Computed values

* triclinic VBiPbO₅ in P1̄: GGA-PBEsol average volume per atom 15.7 A^3/atom
* tetragonal CuIr₂Ta in I4/mmm: GGA-PBEsol ΘD (elastic) 347.4 K
* orthorhombic Al₅N₂As₃ in Imm2: LAK (remark: doubtful: it includes the strain energy of another functional's geometry) ΔHf -0.67 eV/atom
* hexagonal SnTaSe₂ in P6̄m2, uniaxial strain ε = -0.75% along [11̄00]: r²SCAN mean strain normal to the load axis 0.160 %